DFT results

We ran rev-vdW-DF2//r²SCAN+rVV10 on the reaction [C3H5O]* + Ru(tmm)(CO)3 → [C3H5O]Ru(tmm)(CO)2* + CO (Ru(tmm)(CO)3 = tricarbonyl(trimethylenemethane)ruthenium) at a full inhibitor layer of acetone (bound by acetone → C3H5O* + ½ H2; 3.4 per nm²) on bare TiN(100) (1.78 nm² cell) (remark: not checked against measurements) and found that its ΔE, separated reactants → separated products is 1.67 eV. We ran transition-state theory on rev-vdW-DF2//r²SCAN+rVV10 on methanesulfonic acid adsorbed on clean (0001) surface of ruthenium (simulation cell cross-section 1.01 nm²) (remark: this method missed its lab check on desorption; a lower, reacted state exists) and found that its Arrhenius activation energy for molecular desorption (250 °C) is 0.82 eV, its log10 k_des (k_des in s⁻¹) for desorption of the intact molecule at 150 °C is 7.4, its log10 k_des (k_des in s⁻¹) for desorption of the intact molecule at 250 °C is 9.3, its log10 k_des (k_des in s⁻¹) for desorption of the intact molecule at 350 °C is 10.5 and its log10 k_des (k_des in s⁻¹) for desorption of the intact molecule at 450 °C is 11.4. We ran r²SCAN+rVV10 on the reaction Ru(EtCp)2 → Ru(EtCp)* + EtCp* (Ru(EtCp)2 = bis(ethylcyclopentadienyl)ruthenium) at a full inhibitor layer of 1,3-diisopropylimidazol-2-ylidene (bound by IiPr → IiPr*; 1.3 per nm²) on bare Cu(111) (1.48 nm² cell) and found that its d(Ru–C)_TS, shortest of 5 reacting pairs is 3.34 Å, its d(Ru–C)_TS, longest of 5 reacting pairs is 4.72 Å, its interatomic distance between the reacting ruthenium and copper atoms at the transition state is 3.38 Å and its interatomic distance between the reacting carbon and copper atoms at the transition state is 2.63 Å. We ran HSE06-D3(BJ)//r²SCAN+rVV10 on HfCl4 adsorbed on F-terminated amorphous HfO2 (6.7 F nm⁻²) (simulation cell cross-section 1.19 nm²) (remark: not checked against measurements; includes a rearrangement of the surface; one patch of a glass that a learned potential made; the slab has a lower form) and found that its molecular adsorption energy (negative if bound) is -2.05 eV. We ran transition-state theory on HSE06-D3(BJ)//r²SCAN+rVV10 on the reaction [C9H21NO3Si]H* + Hf(NMe2)4 → [C9H21NO3Si]Hf(NMe2)3* + HNMe2 (Hf(NMe2)4 = tetrakis(dimethylamido)hafnium) at a full inhibitor layer of (3-aminopropyl)triethoxysilane (bound by APTES → SiC9H22NO3* + H*; 1.7 per nm²) on amorphous Si3N4 with surface densities of 4.3 NH2 and 4.3 NH per nm² (in-plane cell area 1.16 nm², pressure of the gas 10 Pa) (remark: not checked against measurements; an unconfirmed saddle; its edge-sharing tetrahedra may be unusually reactive; one patch of a glass that a learned potential made; the reference layer relaxed to a lower form; the slab has a lower form; with estimated vibrations) and found that its activation energy for reaction out of the adsorbed state from the Arrhenius equation at 250 °C is 0.73 eV, its common logarithm of the forward reaction rate coefficient (per second, from the adsorbed state) at 250 °C is 6.0, its log k_b (base 10, backward reaction, s⁻¹) at 250 °C is 9.0 and its log10 of the reactive uptake coefficient at 250 °C is -11.0. When the reaction Hf(NMe2)4 → Hf(NMe2)3* + NMe2* (Hf(NMe2)4 = tetrakis(dimethylamido)hafnium) at a full inhibitor layer of (dimethylamino)dimethyl(3,3,3-trifluoropropyl)silane (bound by SiMe2(C2H4CF3)(NMe2) → SiC6H13NF3* + CH3*; 1.3 per nm²) on clean (110) surface of tungsten (in-plane cell area 1.48 nm², pressure of the gas 10 Pa) is calculated with transition-state theory on rev-vdW-DF2//r²SCAN+rVV10 (remark: not checked against measurements; an unconfirmed saddle; the inhibitors move aside, over an unknown barrier; the product can fall back, so it assumes a further step that takes 1 s; with estimated vibrations), the log10 of the site-normalized net reaction rate in s⁻¹ at 150 °C, with competing channels neglected is -14.3, the log10 of the site-normalized net reaction rate in s⁻¹ at 250 °C, with competing channels neglected is -15.3 and the log10 of the site-normalized net reaction rate in s⁻¹ at 350 °C, with competing channels neglected is -16.0. We ran optB88-vdW//r²SCAN+rVV10 on the reaction Ge-H* + RuO4 → Ge-(RuO4·H)* on Si0.5Ge0.5(100)-(2×1), with one H on each dimer atom (1.22 nm² cell) (remark: r2SCAN+rVV10 missed its lab check on barriers; one random arrangement of the alloy) and found that its apparent activation energy relative to the separated reactants is -0.44 eV. When the reaction N-H* + Hf(NMe2)4 → N-Hf(NMe2)3* + HNMe2 (Hf(NMe2)4 = tetrakis(dimethylamido)hafnium) at a full inhibitor layer of (dimethylamino)trimethylsilane (bound by SiMe3(NMe2) + H* → SiC3H9* + C2H7N; 2.5 per nm²), less one molecule per cell, on amorphous Si2N2O with 1.7 NH2, 3.4 OH and 3.4 NH per nm² (1.18 nm² cell) is calculated with r²SCAN+rVV10 (remark: one patch of a glass that a learned potential made; the slab has a lower form), the atoms-in-molecules (AIM) charge of the reacting H atom at the transition state is 0.49 e and the atoms-in-molecules (AIM) charge of the reacting Hf atom at the transition state is 2.45 e. When the reaction HfCl4 → HfCl3* + Cl* at a full inhibitor layer of (dimethylamino)trimethylsilane (bound by SiMe3(NMe2) → SiC3H9* + C2H6N*; 0.7 per nm²) on dried a-SiO2 with strained, exposed Si sites and 1.4 free OH/nm² (simulation cell cross-section 1.45 nm²) is calculated with optB88-vdW//r²SCAN+rVV10 (remark: not checked against measurements; one patch of a glass that a learned potential made; the slab has a lower form), the apparent activation energy relative to the separated reactants is -0.22 eV, the E_a from the adsorbed state is 0.82 eV, the increase in TS energy caused by the inhibitor, relative to the uninhibited surface, each at its best site is 0.63 eV and the reaction energy before product desorption, relative to the separated reactants is -1.33 eV. When MoF6 adsorbed on a full inhibitor layer of 3-hexyne (bound by hexyne → C6H9* + ½ H2; 3.3 per nm²) on clean (110) surface of molybdenum (simulation cell cross-section 1.54 nm²) is calculated with transition-state theory on rev-vdW-DF2//r²SCAN+rVV10 (remark: not checked against measurements; it binds more strongly between the inhibitors; the adsorbed precursor is ionized, so this holds only at about one per cell; with estimated vibrations), the Arrhenius activation energy for molecular desorption (400 °C) is 1.06 eV, the log10 k_des (k_des in s⁻¹) for desorption of the intact molecule at 250 °C is 5.0, the log10 k_des (k_des in s⁻¹) for desorption of the intact molecule at 400 °C is 7.4 and the log10 k_des (k_des in s⁻¹) for desorption of the intact molecule at 550 °C is 8.8. When the reaction O-H* + Ru(EtCp)(NC4H4) → O-Ru(NC4H4)* + EtCpH (Ru(EtCp)(NC4H4) = (ethylcyclopentadienyl)(pyrrolyl)ruthenium) on amorphous WO3 with 4.1 OH per nm² (a model of tungsten's native oxide) (1.46 nm² cell, gas at 10 Pa) is calculated with transition-state theory on optB88-vdW//r²SCAN+rVV10 (remark: r2SCAN+rVV10 missed its lab check on sticking probabilities; a lower path may exist; one patch of a glass that a learned potential made), the log10 of the site-normalized net reaction rate in s⁻¹ at 150 °C, with competing channels neglected is -9.6, the log10 of the site-normalized net reaction rate in s⁻¹ at 250 °C, with competing channels neglected is -4.5, the log10 of the site-normalized net reaction rate in s⁻¹ at 350 °C, with competing channels neglected is -3.0 and the log10 of the site-normalized net reaction rate in s⁻¹ at 450 °C, with competing channels neglected is -2.0.